Q: What does r²SCAN give for Hf6W3PdAu2 [Cmmm]?
A: The crystal density is 15.80 g/cm3, the mean distance to the closest neighbouring atom is 2.860 Å, the unit-cell edge length a is 4.737 Å, the b is 14.23 Å, the c-axis length is 6.623 Å and the average bond length from Pd to its 8 closest atoms is 2.929 Å.

Task: estimate the MS-B86bl result for the Rh-Au-Cu compound RhAuCu$_4$ [F$\bar{4}$3m].
Answer: computed VBM–CBM gap 0.00 eV

Task: estimate the SevenNet-l3i5 (machine-learned potential) result for the Zn-Co-Ni compound Zn$_2$CoNi [C2/m].
Answer: atomic volume 12.3 Å³ per atom

Task: estimate the rSCAN result for ordered Pt$_5$In$_{0.5}$Ga$_{0.5}$ [C2/m].
Answer: density of electronic states g(E) within roughly 0.4 eV on either side of the Fermi level 0.788 states/eV per atom

Task: estimate the AM05 result for Ta$_2$W$_2$MoN$_5$ (tantalum tungsten molybdenum nitride) [P3m1] (+0.8% uniaxial strain along [0001]).
Answer: atomic volume 10.3 Å³ per atom

Q: What does HSE give for CdSnS$_2$ (cadmium tin sulfide) [C2/m]?
A: The enthalpy of formation is -0.49 eV atom⁻¹.

Q: What does r²SCAN give for YInGe$_2$O$_7$ [C2] (+2% biaxial strain in the (001) plane)?
A: The ε$_s$ is 10.3.

Q: What does GGA-PBEsol give for Sr$_2$CaSb$_2$ (strontium calcium antimonide) [Cmc2$_1$]?
A: The orientationally averaged effective hole mass (harmonic average) is 0.452 m_e, the G$_{VRH}$ is 12.59 GPa, the VRH-averaged elastic modulus E is 31.92 GPa, the Voigt-Reuss-Hill Poisson ratio ν$_{VRH}$ is 0.268 and the longitudinal wave velocity of the polycrystalline aggregate is 3.063 km/s.

Q: What does r²SCAN give for La$_3$SnO (lanthanum tin oxide) [Pm$\bar{3}$m]?
A: The bulk modulus is 75 GPa.

Q: What does LDA give for HgInBiSe [R3m]?
A: The density of electronic states g(E) within roughly 0.2 eV on either side of the Fermi level is 0.114 states/eV per atom.

Task: estimate the HSE result for Rb2NbSeBr3Cl2 [Fmm2].
Answer: computed VBM–CBM gap 2.39 eV

Q: What does MS-B86bl give for the Sc-Hf-Zr compound ScHf$_3$Zr$_2$ [P$\bar{6}$2m] (remark: doubtful: it includes the strain energy of another functional's geometry)?
A: The enthalpy of formation is -0.01 eV atom⁻¹.

Q: What does GGA-PBEsol give for CaNi4O8 [R-3m] (+1% biaxial strain in the (0001) plane)?
A: The density of electronic states g(E) within roughly 0.4 eV on either side of the Fermi level is 0.593 states/eV per atom, the spin polarization P close to the Fermi level is 29.90 %, the largest local spin magnetic moment μ$_{spin}$ is 1.289 μB, the elastic strain energy is 1.978 meV atom⁻¹ and the ⟨σ$_∥$⟩ (tension positive) is 2.872 GPa.

Q: What does PET-MAD-S 1.6 (machine-learned potential) give for BaPdH$_6$ (barium palladium hydride) [R$\bar{3}$m] (on the lattice of SrPdH6)?
A: The lowest zone-center optical phonon frequency (negative if imaginary) is 137.3 1/cm.

Q: What does GFN1-xTB (tight binding) give for ordered InP$_{0.75}$As$_{0.25}$ [R$\bar{3}$m] (remark: without LO-TO splitting)?
A: The highest-frequency Γ mode without LO–TO splitting is 285 1/cm.

Task: estimate the rev-vdW-DF2 result for SrPbF$_6$ (strontium lead fluoride) [P312].
Answer: computed direct gap E$_g$,dir 3.493 eV

Q: What does HSE give for In4NAs3 [Amm2] (-2.25% biaxial strain in the (001) plane, other dimensions held)?
A: The computed VBM–CBM gap is 0.00 eV.

Task: estimate the HSE result for the Sr-Y-Sn compound SrYSn$_4$ [I$\bar{4}$m2].
Answer: density of electronic states g(E) within roughly 0.2 eV on either side of the Fermi level 0.362 states/eV per atom

Q: What does HSE give for the Nb-Pb compound Nb$_3$Pb [Cmcm] (remark: without LO-TO splitting)?
A: The highest-frequency Γ mode without LO–TO splitting is 233 1/cm.

Task: estimate the revPBE0 result for Tl$_2$GeS [I$\bar{4}$2d].
Answer: atomic volume 30.8 Å³ per atom

Task: estimate the r²SCAN result for the Au-Ag-Sn compound AuAg$_4$Sn [C2/m].
Answer: atomic volume 18.3 Å³ per atom

Task: estimate the PET-MAD-S 1.6 (machine-learned potential) result for ordered Mg$_{0.75}$Cd$_{0.25}$Se [P$\bar{4}$3m].
Answer: atomic volume 26.9 Å³ per atom

Q: What does MN15-L give for TiMoS$_3$Se [Cm] (on the lattice of TiZrS3Se)?
A: The computed VBM–CBM gap is 0.00 eV.

Task: estimate the HSE result for Ba$_2$PbV$_6$O$_{18}$ (barium lead vanadium oxide) [C222] (remark: doubtful: the cell and its end members may not have kept one structure).
Answer: ΔH$_{mix}$ relative to BaV$_2$O$_6$ (C222) and PbV$_2$O$_6$ (C222) 5.239 meV atom⁻¹